Simulation summary

r²SCAN+U predicts that Ni(HCO$_2$)$_2$·2H$_2$O (P2$_1$/c, No. 14) has a modulus of rigidity (G) of 16 GPa and a Young's modulus of elasticity of 41 GPa.

r²SCAN gives PbAl$_2$Si$_2$O$_8$ (P$\bar{3}$, No. 147) a modulus of rigidity (G) of 42 GPa and a Young's modulus of elasticity of 111 GPa.

r²SCAN predicts that WNi6In (P-3m1) has a modulus of rigidity (G) of 81 GPa and a Young's modulus of elasticity of 216 GPa.

r²SCAN+rVV10 predicts that ZrTa2S7 (P21/m) has a modulus of rigidity (G) of 25 GPa and a Young's modulus of elasticity of 63 GPa.